Q: What does DFT (PBE) give for CsHfF3 (Pm-3m, no. 221) (remark: doubtful: it includes the strain energy of another functional's geometry)?
A: The ΔEf is -2.28 eV atom⁻¹.

Task: estimate the PET-OMAD-S (machine-learned potential) result for GePbCSn (R3m).
Answer: volume 22.1 Å^3/atom